DFT results

1. Sc2Ni2Zn, (010) thin film, ~8 Å thick, indexed on the ordered crystal's axes, outermost Ni replaced by Pt: r²SCAN density of states within about 0.2 eV of the Fermi level 0.750 states/eV per atom, spin polarisation near the Fermi level 13.40 %, largest spin moment on one atom 0.208 μB
2. BaSr3Pd [I4mm]: BLYP density of states within about 0.2 eV of the Fermi level 0.689 states/eV per atom
3. Ti2InN [R-3m]: HSE density of states within about 0.2 eV of the Fermi level 0.400 states/eV per atom, mean Fermi velocity 3.502 10⁵ m/s
4. TaMoSe4 [Pm], freestanding sheet, 1-layer-thick film: r2SCAN+D3(BJ)-ATM+SOC density of states within about 0.2 eV of the Fermi level 0.497 states/eV per atom